gaseous CrCp(OH)⁻ (sextet, anion of: (cyclopentadienyl)(hydroxo)chromium) was studied in ωB97X-D3(BJ), where its Hirshfeld atomic charge of Cr equals 0.09 e, its Cp ligand charge (Hirshfeld) equals -0.62 e, its Hirshfeld charge on the OH ligand equals -0.48 e, its Cr Hirshfeld spin population equals 4.62, its Cp spin population (Hirshfeld) equals 0.27 and its Hirshfeld spin density on the hydroxide ligand equals 0.10. Within ωB97X-D3(BJ), gaseous Cr(CO)4(NH3)⁻ (doublet, anion of: amminetetracarbonylchromium) is found to have a Hirshfeld atomic charge of Cr of 0.11 e, a minimum Hirshfeld charge on a single CO ligand of -0.34 e, a highest net charge on an individual carbonyl ligand from Hirshfeld population analysis of -0.31 e, a q_Hirshfeld(NH3) of 0.18 e, a Cr Hirshfeld spin population of 0.48 and a min. Hirshfeld spin on one CO ligand of 0.00. Within ωB97X-D3(BJ), gaseous Cr(CO)5(NH3) (name: amminepentacarbonylchromium) is found to have a Hirshfeld atomic charge of Cr of 0.20 e, a minimum Hirshfeld charge on a single CO ligand of -0.13 e, a highest net charge on an individual carbonyl ligand from Hirshfeld population analysis of -0.07 e and a q_Hirshfeld(NH3) of 0.23 e.